| Compound | Space group | System | Method | Remark | ∠Al–F–Ge [deg] |
|---|---|---|---|---|---|
| diamond-cubic Ge | Fd-3m | Al on Ge's site next to interstitial F, at the measured lattice, charge 0, C1 but nearly Cs symmetry, atom: the defect's F, with 1 Al and 1 Ge as neighbours | r2SCAN | the cell may be too small | 147 |